Simulation summary

Mn at the Ga position (Mn_Ga) in indium gallium zinc oxide in P2/m (Ga and Zn ordered in rows, charge 0, spin 2, about Cs symmetry, nucleus: In with 6 O at 2.14 to 2.25 Å, 3.63 Å from the atom with the most spin, mean of 2 alike) was studied in DD-PBE0 on HSE06 geometries (remark: the isotropic part lacks core polarization), where its isotropic part of the ¹¹⁵In hyperfine interaction equals 9.40 MHz and its axial component of the ¹¹⁵In hyperfine tensor, (A∥ − a_iso)/2 equals 0.74 MHz. Within r²SCAN+rVV10, an inhibitor layer of benzotriazole (bound by benzotriazole + OH* → C6H4N3* + H2O) on amorphous HfO2 surface bearing 6.7 OH groups per nm² (slab cell with a surface area of 1.19 nm²) (remark: this method missed its lab check on layers' densities and losses; one patch of a glass that a learned potential made) is found to have a saturation packing density, limited by available sites or by a loss of over 0.5 eV in energy gain relative to the first molecule of 4.2 molecules per nm². the gas-phase dissociative electron attachment e⁻ + RhH(PF3) → RhH⁻ + PF3 was studied in B2GP-PLYP-D3(BJ)//ωB97X-D3(BJ) (remark: not checked against measurements; spin-contaminated), where its thermochemical threshold at 0 K equals 1.72 eV. gaseous TaCl4⁺ (singlet, cation of: tantalum tetrachloride) was studied in ωB97X-D3(BJ), where its Hirshfeld charge on Ta equals 0.76 e and its Hirshfeld charge q(Cl) per atom equals 0.06 e.